Simulation summary

* PtMnSe₄ [C2/m], sheet, 2-layer-thick film: rVV10 (remark: not the ground state) maximum site-projected spin moment 2.990 μB
* OsO2Cl2 [I4/mmm], sheet, 1 layer: rMS-RPBEl (remark: doubtful) magnetization M 0.01 μ_B/atom
* Mo3Pt5 [Cmmm]: HSE06 calculated bandgap 0.00 eV
* In₃AuSr₃Ge₂ [P31m], neutral V_Sr center, 27 atoms/cell: PBEsol mean outward relaxation of the nearest neighbours around the defect -0.058 angstrom, maximum host-atom displacement 0.232 angstrom
* Co₁₂Nb₂TaTi [R3m], neutral Ti_Co center (next to 8 Co, 3 Nb and 1 Ti), 48 atoms/cell: PBEsol density of electronic states g(E) within roughly 0.4 eV on either side of the Fermi level 1.109 states/eV per atom
* La2Ag2O5 [C2/m], (100) surface, 12.3 Å film: r2SCAN surface energy per unit area 0.66 J/m²
* Rh₃Mg₂Ge₂ [R3̄m], neutral V_Ge center, 28 atoms/cell: HSE06 density of electronic states g(E) within roughly 0.4 eV on either side of the Fermi level 0.349 states/eV per atom
* orthorhombic AlAgO₂(100) surface, 5.3 Å thick film: HSE06 calculated smallest direct gap 3.394 eV